Computed values

G0W0 with the Bethe-Salpeter equation (from r2SCAN) run on Dy4O5S in P-3m1 (remark: estimated for the indirect exciton, with the direct one at 4.80 eV; 4f levels left out) finished: computed optical gap by G0W0 and the Bethe-Salpeter equation = 4.68 eV